The 60 Ga atoms in a-Ga-Zn-O (cation ratio Ga:Zn = 5:1) (quenched structure 1, no defects) was studied in r²SCAN (remark: not checked against measurements; a learned potential made the glass), where its mean initial-state Ga 1s BE shift of the 29 atoms with 4 O nearest neighbors (vs. the overall Ga mean) equals 0.05 eV and its mean initial-state Ga 1s BE shift of the 31 atoms with 5 O nearest neighbors (vs. the overall Ga mean) equals -0.05 eV.
Within r²SCAN, the 12 Ga atoms in a-InGaZnO (In:Ga:Zn = 4:1:1) (quenched structure 3, no defects) (remark: not checked against measurements; a learned potential made the glass) is found to have a mean initial-state Ga 1s BE shift of the 7 atoms with 4 O nearest neighbors (vs. the overall Ga mean) of 0.01 eV and a mean initial-state Ga 1s BE shift of the 4 atoms with 5 O nearest neighbors (vs. the overall Ga mean) of 0.01 eV.
The 24 Ga atoms in amorphous InGaZnO4 (cooled at 3 K/ps) (defect-free, quenched sample 7) was studied in r²SCAN (remark: not checked against measurements; a learned potential made the glass), where its mean initial-state Ga 1s BE shift of the 17 atoms with 4 O nearest neighbors (vs. the overall Ga mean) equals 0.01 eV and its mean initial-state Ga 1s BE shift of the 7 atoms with 5 O nearest neighbors (vs. the overall Ga mean) equals -0.03 eV.
The 21 Ga atoms in a-InGaZnO (In:Ga:Zn = 1:3:6) (quenched structure 4, no defects) was studied in r²SCAN (remark: not checked against measurements; a learned potential made the glass), where its mean initial-state Ga 1s BE shift of the 16 atoms with 4 O nearest neighbors (vs. the overall Ga mean) equals 0.05 eV and its mean initial-state Ga 1s BE shift of the 5 atoms with 5 O nearest neighbors (vs. the overall Ga mean) equals -0.17 eV.
Within r²SCAN, the 36 Ga atoms in a-InGaZnO (In:Ga:Zn = 1:3:2) (quenched structure 3, no defects) (remark: not checked against measurements; a learned potential made the glass) is found to have a mean initial-state Ga 1s BE shift of the 22 atoms with 4 O nearest neighbors (vs. the overall Ga mean) of 0.03 eV and a mean initial-state Ga 1s BE shift of the 14 atoms with 5 O nearest neighbors (vs. the overall Ga mean) of -0.05 eV.
Within r²SCAN, the 48 Ga atoms in a-InGaZnO (In:Ga:Zn = 1:4:1) (quenched structure 1, no defects) (remark: not checked against measurements; a learned potential made the glass) is found to have a mean initial-state Ga 1s BE shift of the 30 atoms with 4 O nearest neighbors (vs. the overall Ga mean) of 0.05 eV, a mean initial-state Ga 1s BE shift of the 15 atoms with 5 O nearest neighbors (vs. the overall Ga mean) of -0.04 eV and a mean initial-state Ga 1s BE shift of the 3 atoms with 6 O nearest neighbors (vs. the overall Ga mean) of -0.31 eV.
The 18 Ga atoms in a-InGaZnO (In:Ga:Zn = 2:1:1) (quenched structure 5, no defects) was studied in r²SCAN (remark: not checked against measurements; a learned potential made the glass), where its mean initial-state Ga 1s BE shift of the 17 atoms with 4 O nearest neighbors (vs. the overall Ga mean) equals 0.01 eV.
The 16 Ga atoms in a-InGaZnO (In:Ga:Zn = 4:2:3) (quenched structure 3, no defects) was studied in r²SCAN (remark: not checked against measurements; a learned potential made the glass), where its mean initial-state Ga 1s BE shift of the 12 atoms with 4 O nearest neighbors (vs. the overall Ga mean) equals -0.01 eV and its mean initial-state Ga 1s BE shift of the 4 atoms with 5 O nearest neighbors (vs. the overall Ga mean) equals 0.03 eV.